DFT results

| Compound | Space group | Theory | Result | experiment |
|---|---|---|---|---|
| Co-Ru-Al compound Co2RuAl3 | P4/mmm, #123 | r2SCAN | optical reflectivity R at 450 nm 40 %; optical reflectivity R at 550 nm 49 %; optical reflectivity R at 633 nm 53 %; optical reflectivity R at 650 nm 53 % | - |
| Ba2HfSe4 | P21/m | r2SCAN+rVV10 | cell volume per atom 32.9 Å3/atom | - |
| La6P2Te3S | C2/m | r2SCAN+rVV10 | B0 69 GPa | - |
| LiPbBrF2 | Cmcm | r2SCAN shifted to the HSE06 gap | refractive index along the a axis at 589 nm 2.00; refractive index nb at 589 nm 1.89; index of refraction along c at a wavelength of 589 nm 1.98 | - |
| Na3TbHo2S6 (sodium terbium holmium sulfide) | C2/m, #12 | r2SCAN | minimum Ho–S interatomic distance 2.73 Å; minimum Tb–S interatomic distance 2.75 Å; minimum Na–S interatomic distance 2.90 Å | - |
| Ca-Cu-In compound CaCu2In5 | Immm, #71 | r2SCAN | cell volume per atom 22.3 Å3/atom | - |
| Ga3Sn5 | Cmmm | r2SCAN | optical reflectivity R at 450 nm 87 %; optical reflectivity R at 550 nm 85 %; optical reflectivity R at 633 nm 83 %; optical reflectivity R at 650 nm 83 % | - |
| Y-Au-Ga compound Y2AuGa3 | P3m1, #156 | r2SCAN | Y-4d N(EF) per eV per Y atom 0.34; Au-5d N(EF) per eV per Au atom 0.048; Ga-4s N(EF) per eV per Ga atom 0.019; Ga-4p N(EF) per eV per Ga atom 0.12 | - |
| alpha-PdBi2 | - | r2SCAN | G-modulus 20.1 GPa; modulus of elasticity 54.0 GPa; ν 0.34; ρ 11.3 g/cm3; bulk modulus 56.9 GPa; universal elastic anisotropy index 0.56 | density = 11.65 g/cm³ (α, X-ray density) |
| SrAu5Si2Bi | P4/mmm, #123 | r2SCAN | E_f -0.23 eV per atom | - |
| Au-Zn-Sn compound AuZn2Sn4 | R-3m, #166 | r2SCAN | Au-5d N(EF) per eV per Au atom 0.067; Zn-3d N(EF) per eV per Zn atom 0.009; Sn-5s N(EF) per eV per Sn atom 0.059; Sn-5p N(EF) per eV per Sn atom 0.33 | - |
| Nb-Mn-Al compound Nb4Mn5Al | P4/mmm, #123 | r2SCAN | Nb-4d N(EF) per eV per Nb atom 0.37; Mn-3d N(EF) per eV per Mn atom 0.33; Al-3p N(EF) per eV per Al atom 0.21 | - |
| Sc-Fe-Zn compound Sc4FeZn3 | P4/mmm, #123 | r2SCAN | cell volume per atom 18.1 Å3/atom | - |
| TlAg2ReBr8 | P2/m | r2SCAN+rVV10 | maximum spin moment within an atomic sphere 1.70 μ_B | - |
| ScNb4Te8 (scandium niobium telluride) | P63/mmc, #194 | r2SCAN+rVV10 | minimum Nb–Te interatomic distance 2.77 Å; minimum Sc–Te interatomic distance 2.85 Å | - |
| Y-Fe-In compound Y4FeIn | C2/c, #15 | r2SCAN | minimum Y–Fe interatomic distance 2.86 Å; minimum Y–In interatomic distance 3.21 Å | - |
| RbCaCdBr5 (rubidium calcium cadmium bromide) | C2/c, #15 | r2SCAN+rVV10 | conduction-band density-of-states effective mass 0.43 m_e; effective density of states at the conduction band edge at 300 K 7e+18 cm^-3; splitting between the lowest and second-lowest conduction bands 0.71 eV; effective mass (holes) 3.2 m_e; mdh* 3.2 m_e; effective density of states in the valence band at 300 K 1.4e+20 cm^-3 | - |
| LaRh3Si7 (lanthanum rhodium silicide) | R-3c, #167 | r2SCAN | average Bader charge of La 1.55 e; average Bader charge of Rh -1.07 e; average Bader charge of Si 0.23 e | - |
| Ac2Te2S | Cmc21 | r2SCAN+rVV10 | mean atoms-in-molecules (AIM) basin volume for Ac 27.0 Å3; mean atoms-in-molecules (AIM) basin volume for Te 49.2 Å3; mean atoms-in-molecules (AIM) basin volume for S 29.4 Å3 | - |
| Ba4Pt3O9 (barium platinum oxide) | P1, #1 | r2SCAN + SOC | valence-band spin splitting Δv 14 meV; valence-band spin-splitting coefficient α 0.08 eV Å; SOC-induced conduction-band spin splitting 0.00 meV; conduction-band spin-splitting coefficient α 0.09 eV Å | - |
| La-Y-Ni compound La3YNi4 | Pmm2, #25 | r2SCAN | per-atom electron population of the occupied Ni(3d) states 8.9; EF-referenced center of mass of the occupied Ni 3d partial DOS -1.81 eV | - |
| TiRh5Zn2 | I4/mmm | r2SCAN | intraband plasma frequency 4.01 eV; root mean square (RMS) electron velocity on the Fermi surface 4.29 ×10⁵ m/s; electrical resistivity times electron MFP 14.1 ×10⁻¹⁶ Ω m²; lowest free-carrier plasma energy 3.54 eV; Drude plasma energy (maximum over directions) 4.23 eV; product of resistivity and electron mean free path along the most favourable axis 13.2 ×10⁻¹⁶ Ω m² | - |
| YbGeBr4 | P2/m, #10 | r2SCAN+rVV10 | minimum Ge–Br interatomic distance 2.83 Å; minimum Yb–Br interatomic distance 2.86 Å | - |
| Ce3N4 (cerium nitride) | R-3m, #166 | r2SCAN shifted to the HSE06 gap | real part of the refractive index at 589 nm with the electric field perpendicular to c 3.82; index of refraction along c at a wavelength of 589 nm 3.68 | - |